| Formula | Symmetry | System | Functional | Remark | Result |
|---|---|---|---|---|---|
| Ni4NbTa | P-3m1 | - | DFT-HSE06 | - | mean density of states in a window of roughly ±0.4 eV centred on E_F 0.857 states/eV per atom |
| W3CrTa4N4 | I4mm | +3% biaxial strain in the (001) plane, other dimensions held | HISS | - | mean density of states in a window of roughly ±0.4 eV centred on E_F 0.240 states/eV per atom; energy relative to the unstrained structure 55.51 meV atom⁻¹; mean in-plane stress σ_∥ (positive = tensile) 23.24 GPa |
| Ni3Pt | I4/mmm | spins alternating (100) planes | SCAN+rVV10 | - | mean density of states in a window of roughly ±0.4 eV centred on E_F 1.458 states/eV per atom; largest local spin magnetic moment μ_spin 0.636 μB |
| PbZnCu2S4 | Ama2 | on the lattice of Cu2ZnGeS4 | SCAN+rVV10 | - | mean density of states in a window of roughly ±0.4 eV centred on E_F 0.246 states/eV per atom |
| Au2Ag3Pd5Mg2 | Cm | at 5 GPa | DFT-PBEsol | - | mean density of states in a window of roughly ±0.4 eV centred on E_F 0.366 states/eV per atom |
| Ga3B5N6Sb2 | Pm | - | BEEF-vdW | doubtful: the cells may differ in a second way, such as a distortion that only some of them made, so their differences needn't come from the stated change | mean density of states in a window of roughly ±0.4 eV centred on E_F 0.131 states/eV per atom |
| AlIn2As3 | Cmcm | - | HLE17 | - | mean density of states in a window of roughly ±0.4 eV centred on E_F 0.471 states/eV per atom |
| Ni3PdZr2HfSb4 | Pm | - | DFT-r2SCAN | - | mean density of states in a window of roughly ±0.4 eV centred on E_F 0.443 states/eV per atom |
| TiTa2Si3C6 | P3m1 | - | DFT-r2SCAN | doubtful: the average over energy may be far from the value at the Fermi level itself, and can even change the other way | mean density of states in a window of roughly ±0.4 eV centred on E_F 0.290 states/eV per atom |
| Lu2AsTe | P63/mmc | - | DFT-PBEsol | - | mean density of states in a window of roughly ±0.4 eV centred on E_F 0.376 states/eV per atom |
| Al12W2NbTi | Pmmm | +1.5% uniaxial strain along [100], other dimensions held | HSE03 | - | mean density of states in a window of roughly ±0.4 eV centred on E_F 0.275 states/eV per atom |
| Ni5Co4Cu3 | Pmm2 | at 20 GPa | DFT-r2SCAN | - | mean density of states in a window of roughly ±0.4 eV centred on E_F 0.899 states/eV per atom; spin polarisation near the Fermi level -67.81 %; largest local spin magnetic moment μ_spin 1.924 μB |
| Ga4Cu8Mn2TiZr | I4/mmm | - | DFT-PBEsol | - | mean density of states in a window of roughly ±0.4 eV centred on E_F 0.382 states/eV per atom; spin polarisation near the Fermi level 11.37 %; largest local spin magnetic moment μ_spin 3.526 μB |
| VHf2TiO8 | C222 | -1% biaxial strain in the (100) plane | OFR2 | doubtful: the run may have ended in a false, metastable or unconverged electronic or spin state | mean density of states in a window of roughly ±0.4 eV centred on E_F 0.276 states/eV per atom; spin polarisation near the Fermi level 97.61 %; largest local spin magnetic moment μ_spin 0.970 μB |
| Pd10SeS7 | P1 | +1% uniaxial strain along [010] | DFT-HSE06 | - | mean density of states in a window of roughly ±0.4 eV centred on E_F 0.319 states/eV per atom |
| Ni3Co3FeMn | Cccm | +2% biaxial strain in the (001) plane, other dimensions held | DFT-HSE06 | - | mean density of states in a window of roughly ±0.4 eV centred on E_F 0.267 states/eV per atom; spin polarisation near the Fermi level -17.39 %; largest local spin magnetic moment μ_spin 3.905 μB |